First-principles data

theta-copper dialuminide (I4/mcm, tetragonal) by r2SCAN => bare plasma frequency ωpl 8.58 eV, Fermi velocity vF (rms) 11.3 ×10⁵ m/s, electrical resistivity times electron MFP 7.94 ×10⁻¹⁶ Ω m², ωp,min 8.38 eV, ωp,max 8.98 eV, ρλ along the most favorable axis 7.03 ×10⁻¹⁶ Ω m²
potassium titanium selenide KTi5Se8 (C2/m, monoclinic) by r2SCAN => average volume per atom 21.9 A^3/atom
calcium aluminum silicide Ca2AlSi3 (Imm2, orthorhombic) by r2SCAN => (ρλ)_max (worst transport axis) 32.3 ×10⁻¹⁶ Ω m²
Ti-Rh-Au compound Ti3Rh4Au (R-3m, rhombohedral) by r2SCAN => bare plasma frequency ωpl 2.82 eV, Fermi velocity vF (rms) 2.76 ×10⁵ m/s, electrical resistivity times electron MFP 19.5 ×10⁻¹⁶ Ω m², ωp,min 2.60 eV, ωp,max 2.92 eV, ρλ along the most favorable axis 17.9 ×10⁻¹⁶ Ω m²